WFe2Ni in I-4m2, (100) surface, 7.2 Å film by PBEsol+DMFT → long-time d-shell moment in the paramagnet (maximum over sites) 2.410 μB, maximum instantaneous local moment of a d shell 2.682 μB
NiAgAl3(11-20) slab in R3m, 8.5 Å thick film by LDA (remark: doubtful: it includes the strain energy of another functional's geometry) → E_surf 1.3 J m-2
TiTaCu in P4/nmm, neutral vacant titanium site (Va_Ti), 24-atom supercell by r²SCAN → N(E) within ~0.4 eV of EF 0.901 states/eV per atom
MnFe2Al in I4/mmm by LDA → calculated E_LUMO − E_HOMO 0.048 eV
Sc2ZrNi4Si4 in Immm, Ga substituting for Si (6-fold site), 1 in 16 by r²SCAN+rVV10 → N(E) within ~0.4 eV of EF 0.499 states/eV per atom
Ga7P3AsSb3 in Cm, neutral Ga vacancy (site 1 of 7), 42-atom cell by GGA-PBEsol → calculated E_LUMO − E_HOMO 0.000 eV
Ag8Cd4Sn4Te15Se in Cm by LAK → calculated largest energy gap near the Fermi level 0.330 eV, calculated E_LUMO − E_HOMO 0.330 eV
La2Pd4InGe3 in P-4m2, neutral vacant palladium site (Va_Pd) (site 2 of 3), 30-atom supercell by HSE → N(E) within ~0.4 eV of EF 0.465 states/eV per atom
Al3In2P3Sb2 in Imm2 by AK13 → average ε∞ 8.472, directionally averaged long-wavelength refractive index 2.911
Ga2Te3 in I41md, Ti substituting for Ga, 1 in 12 by HSE (remark: doubtful: it includes the strain energy of another functional's geometry) → substitutional energy -0.4 eV
AuCuTeSe3 in P21/m, substitutional polonium on the tellurium site (Po_Te), 1 in every 8 substituted by HSE (remark: doubtful) → calculated largest energy gap near the Fermi level 0.373 eV, calculated E_LUMO − E_HOMO 0.373 eV
CaHgI2 in R-3m by PET-OMat-S (machine-learned potential) (remark: without LO-TO splitting) → highest phonon wavenumber at q = 0 (without LO–TO splitting) 204 cm⁻¹
magnesium wolframate in C2/c, two-dimensional (2D) nanosheet, 1-layer by HSE06+D3 → electron affinity 3.8 eV
CoAgCu2 in R3m, (11-20) surface, 3.9 Å film by GGA-PBEsol → N(E) within ~0.2 eV of EF 0.609 states/eV per atom, spin polarisation near the Fermi level -53.58 %, largest atomic spin magnetic moment 1.876 μB
BaIrIn2 in R3m, (11-20) surface, 4.7 Å film by r²SCAN → N(E) within ~0.2 eV of EF 0.758 states/eV per atom
Fr2AgBiCl6 in Fm-3m, neutral Cl vacancy, 30-atom cell, from the pure elements by GGA-PBEsol → energy of formation 2.9 eV
sodium chromate(VI) in I-42m, (100) facet, 8.3 Å thick film by WC → valence band maximum below the vacuum level 6.6 eV
Ti3AlB4 in Pmmm, neutral vacant titanium site (Va_Ti) (12-fold site), 32-atom supercell by OFR2 → N(E) within ~0.4 eV of EF 0.388 states/eV per atom
CaHf3N4 in P63/mmc, substitutional sodium on the calcium site (Na_Ca), 1 in every 6 substituted by r²SCAN+SOC (remark: doubtful: it includes the strain energy of another functional's geometry) → substitutional energy 1.1 eV
Fe4Pt2Pd2Ni, (100) thin film, thickness: approx. 11 Å, indexing: ordered cell, substitution: Mn for outermost Pd by GGA-PBEsol → N(E) within ~0.2 eV of EF 0.874 states/eV per atom, spin polarisation near the Fermi level -48.80 %, largest atomic spin magnetic moment 3.749 μB
Ni2Au3CuSn6 in P-31m by r²SCAN → a 7.191 angstrom, lattice parameter c 5.315 angstrom, D_calc 10.35 g/cm^3, mean nearest-neighbour distance 2.642 angstrom, min. internuclear distance 2.635 angstrom
SrMnIrP2 in I-4m2, (100) surface, 3.9 Å film by GGA-PBEsol → N(E) within ~0.2 eV of EF 0.725 states/eV per atom, spin polarisation near the Fermi level -10.36 %, largest atomic spin magnetic moment 3.202 μB
La4GeAsS2 in P2/m, neutral antisite germanium on the sulfur sublattice (Ge_S) (site 1 of 2), 32-atom simulation cell, with respect to the elemental phases by LDA (remark: doubtful: it includes the strain energy of another functional's geometry) → energy of formation 3.2 eV
Zr3Fe2Au, (101) thin film, ~9 Å thick, indexed on the ordered crystal's axes by r²SCAN → work function Φ 3.8 eV
Sc5Rh4Sn(110) slab in P4/mmm, 4.4 Å thick film by GGA-PBEsol → E_surf 1.5 J m-2
GeSi7 in R3m, neutral vacant germanium site (Va_Ge) (site 1 of 2), 48-atom supercell by r²SCAN → average nearest-neighbor outward relaxation at the defect site -0.331 angstrom, maximum atomic displacement in the host lattice 0.649 angstrom
LaPt3Al2 in P6/mmm, substitutional lead on the aluminum site (Pb_Al), 1 in every 12 substituted by PET-OMAD-S (machine-learned potential) → substitutional energy 2.4 eV
Ga2AlP3 in Pm by HSE → calculated largest energy gap near the Fermi level 2.282 eV, calculated E_LUMO − E_HOMO 2.282 eV
Fe3Pt(0001) slab in P63/mmc, 14.9 Å thick film by r²SCAN → E_surf 2.0 J m-2
RaSnF6 in R-3 by GGA-PBEsol → bulk modulus 33 GPa
SrYGa in P4/nmm, neutral antisite yttrium on the strontium sublattice (Y_Sr), 24-atom supercell by GGA-PBEsol → N(E) within ~0.4 eV of EF 0.731 states/eV per atom
BaPtP2 in P2/m, substitutional palladium on the platinum site (Pd_Pt), 1 in every 8 substituted by HSE → substitutional energy 0.5 eV